Task: estimate the PBEsol+DMFT result for MoVTe₄ in P-3m1 (+2% biaxial strain in the (0001) plane, other dimensions held).
Answer: largest screened d-shell local moment in the paramagnetic phase 0.849 μ_B, largest unscreened (instantaneous) d-shell local moment 2.034 μ_B and quasiparticle mass enhancement 1/Z 1.819

Q: What does PBEsol+DMFT give for Fe₂CoNi in P4/mmm (on the lattice of Fe2NiPt)?
A: The largest screened d-shell local moment in the paramagnetic phase is 2.298 μ_B and the largest unscreened (instantaneous) d-shell local moment is 2.634 μ_B.

Task: estimate the PBEsol+DMFT result for Co₂AgCu₂ in I4mm.
Answer: largest screened d-shell local moment in the paramagnetic phase 1.015 μ_B, largest unscreened (instantaneous) d-shell local moment 1.663 μ_B and quasiparticle mass enhancement 1/Z 2.771

Q: What does PBEsol+DMFT give for MnFe5Cd4 in P4/mmm?
A: The largest screened d-shell local moment in the paramagnetic phase is 2.344 μ_B and the largest unscreened (instantaneous) d-shell local moment is 2.577 μ_B.

Task: estimate the PBEsol+DMFT result for WCr2PtC in P4/mmm (on the lattice of WCr2PtN).
Answer: largest screened d-shell local moment in the paramagnetic phase 0.940 μ_B, largest unscreened (instantaneous) d-shell local moment 2.231 μ_B and quasiparticle mass enhancement 1/Z 1.868

Q: What does PBEsol+DMFT give for Co6Ag in C2/m (on the lattice of Co6Cu)?
A: The largest screened d-shell local moment in the paramagnetic phase is 0.838 μ_B, the largest unscreened (instantaneous) d-shell local moment is 1.619 μ_B and the quasiparticle mass enhancement 1/Z is 2.238.

Task: estimate the PBEsol+DMFT result for CaTiIrAl in F-43m.
Answer: largest screened d-shell local moment in the paramagnetic phase 0.042 μ_B and largest unscreened (instantaneous) d-shell local moment 1.660 μ_B

Q: What does PBEsol+DMFT give for YPt₂Ni in P4/mmm?
A: The largest screened d-shell local moment in the paramagnetic phase is 0.352 μ_B, the largest unscreened (instantaneous) d-shell local moment is 1.009 μ_B and the quasiparticle mass enhancement 1/Z is 1.827.